Computed values

amorphous SiO₂ with 4.1 OH/nm², reaction O-[C3H9Si]* + MoOCl4 → O-MoOCl3* + [C3H9Si]Cl at a full inhibitor layer of (dimethylamino)trimethylsilane (bound by SiMe3(NMe2) + H* → SiC3H9* + C2H7N; 2.8 per nm²), less one molecule per cell,, 1.45 nm² supercell, gas pressure 10 Pa; transition-state theory on rev-vdW-DF2//r2SCAN+rVV10 (remark: not checked against measurements; from a constrained structure, not a true saddle; one patch of a glass that a learned potential made; the slab has a lower form; with estimated vibrations); log10 of the net rate per site in s⁻¹ at 250 °C, for this reaction in the absence of competing ones: -15.0; log10 of the net rate per site in s⁻¹ at 400 °C, for this reaction in the absence of competing ones: -11.8; log10 of the net rate per site in s⁻¹ at 550 °C, for this reaction in the absence of competing ones: -9.7